First-principles data

r²SCAN with hybrid band edges run on amorphous Zr0.7Sr0.3O1.24N0.31/GaN gate stack (remark: a learned potential made the glass; this method failed a lab check: barrier for electrons) finished: electron barrier height = 1.458 eV
r²SCAN with HSE06 band edges run on Si(100) with an YSi overlayer, with segregated C (remark: this method failed its lab check) finished: electron barrier height = 0.30 eV, hole barrier height = 0.82 eV
r²SCAN+rVV10 with HSE06 band edges run on P63/mmc Zn(0001) on Pnma InSbS3(001) (remark: this method failed a lab check: a barrier's change between two metals on one substrate) finished: electron barrier height = -0.04 eV, hole barrier height = 2.19 eV
r²SCAN+rVV10 with HSE06 band edges run on NbC(100)/monolayer SnO junction (remark: this method failed a lab check: a barrier's change between two contacts, against spectra) finished: electron barrier height = 1.331 eV, hole barrier height = 2.658 eV
r²SCAN with HSE06 band edges run on GaAs(110) with a TiRu overlayer (remark: this method failed its lab check) finished: electron barrier height = 0.40 eV, hole barrier height = 0.82 eV
r²SCAN with HSE06 band edges run on O-terminated diamond(100) with a PtGa2 overlayer (remark: this method failed its lab check) finished: electron barrier height = 3.95 eV, hole barrier height = 1.35 eV
r²SCAN+rVV10 with HSE06 band edges run on film of PtIn2(111) on ScN(100) (remark: this method failed a lab check: a barrier's change between two metals on one substrate) finished: electron barrier height = 0.03 eV, hole barrier height = 0.89 eV
r²SCAN+rVV10 with HSE06 band edges run on P63/mmc Tm(0001) on P-3m1 SnS2(0001) (remark: this method failed a lab check: a barrier's change between two metals on one substrate; 4f levels left out) finished: electron barrier height = 1.24 eV, hole barrier height = 1.04 eV
r²SCAN+rVV10 with HSE06 band edges run on film of Nb(100) on Cu3PSe4(110) (remark: this method failed a lab check: a barrier's change between two metals on one substrate) finished: electron barrier height = 0.69 eV, hole barrier height = 0.38 eV
r²SCAN+rVV10 with HSE06 band edges run on interface between Tl(0001) and La-terminated X1 oxyorthosilicate-structured La2SiO5(010) finished: electron barrier height = 2.27 eV
r²SCAN with hybrid band edges run on amorphous Ga0.6Dy0.4O1.5 on GaN (remark: a learned potential made the glass; this method failed a lab check: barrier for electrons; 4f levels left out) finished: electron barrier height = 0.661 eV
r²SCAN with HSE06 band edges run on Zr3Si2 on Si(001), with segregated Mo (remark: this method failed its lab check) finished: electron barrier height = 0.17 eV, hole barrier height = 0.95 eV
r²SCAN with HSE06 band edges run on W on 6H-SiC(0001) (remark: this method failed its lab check) finished: electron barrier height = 1.12 eV, hole barrier height = 1.79 eV; vs measured: W on SiC (6H): Schottky barrier for electrons = 0.84 eV (445 K, n-type), Schottky barrier for holes = 1.67 eV (473 K, p-type)
r²SCAN+rVV10 with HSE06 band edges run on Pm-3n Nb3Pt(111) on P63mc ZnS(0001)A [4H polytype] (remark: this method failed a lab check: a barrier's change between two metals on one substrate) finished: electron barrier height = 1.01 eV, hole barrier height = 2.43 eV
r²SCAN with hybrid band edges run on amorphous Y0.7Nb0.3O1.8/4H-SiC gate stack (remark: a learned potential made the glass; this method failed a lab check: barrier for electrons) finished: electron barrier height = -0.207 eV
r²SCAN with HSE06 band edges run on ZnO(0001) with a ScIr overlayer (remark: this method failed its lab check) finished: electron barrier height = -1.14 eV, hole barrier height = 3.64 eV